DFT results

the reaction Ru(CH3NC(CH3)NCH2)(Me-amd)* → Ru(Me-amd)* + CH3NC(CH3)NCH2* on Ru(10-11) (Me-amd: N,N'-dimethylacetamidinate) was studied in r2SCAN+rVV10//rev-vdW-DF2 (remark: this method puts whole depositions too far uphill), where its reaction energy (each species adsorbed separately) equals 0.06 eV.